DFT results

| compound | space group | functional | ρλ along the worst axis [×10⁻¹⁶ Ω m²] |
|---|---|---|---|
| Sr₂GaSn | Amm2 | r²SCAN | 219 |